Computed values

Calculations on the (11-20) surface of AgCu2 [P-3m1] (6.7 Å film) with rev-vdW-DF2 (remark: doubtful: it includes the strain energy of another functional's geometry) yield a surface energy of 1.34 J/m².

With r2SCAN, we obtain for a (010)-oriented orthorhombic PdZn5 surface [Amm2] (7.0-Å-thick slab) a surface energy of 1.08 J/m².

Calculations on the (11-20) surface of CaYTeSe [R3m] (4.2 Å film) with r2SCAN yield a surface energy of 0.73 J/m².

With HSE06, we obtain for the (11-20) surface of Ti4SiC2Sb [P-6m2] (4.7 Å film) (remark: doubtful: it includes the strain energy of another functional's geometry) a surface energy of 2.08 J/m².